Simulation summary

With r2SCAN, of the electrons alone, at long wavelengths, we obtain for Ga2Th2O7 in No. 227 a double refraction of 0.000 and an index of refraction of 2.117.
Calculations on ZnP2 in No. 141 with HSE06 yield a formation energy from the elements of -0.1 eV atom⁻¹. Experiment gives ZnP2 (phase not stated) a formation enthalpy of -101.7 kJ/mol (298 K, relative to white phosphorus).